Task: estimate the r²SCAN result for La<sub>2</sub>Sc<sub>2</sub>In<sub>2</sub>O in I4/mmm (remark: metallic, and in good metals electrons carry most of the heat).
Answer: B/G 1.54, longitudinal speed of sound 4.45 km s⁻¹, transverse sound velocity 2.62 km s⁻¹, average speed of sound 2.91 km s⁻¹, θ<sub>Debye</sub> 296 K and κ<sub>ph</sub>,min 0.63 W/mK

Task: estimate the r2SCAN shifted to the HSE06 gap result for BaLuIO<sub>6</sub> in P312.
Answer: n<sub>∞</sub> 1.78, ε<sub>∞</sub> 3.19, refractive index at 589 nm 1.81, long-wavelength Δn 0.051, birefringence Δn at 589 nm 0.056 and Abbe number 43